DFT results

Compound	Symmetry	Theory	Remark	Magnetic moment per atom [Bohr magnetons per atom]
barium manganese tetrafluoride	Cmc21	MS2	in its own antiferromagnetic order	0.0
Ti5Ge3	P63/mcm	HSEsol	-	0.0
tetragonal cerium dicarbide	I4/mmm	vdW-DF2	in its own antiferromagnetic order	0.0
Ca3Fe2Si3O12	Ia-3d	HSEsol	in its own antiferromagnetic order	0.0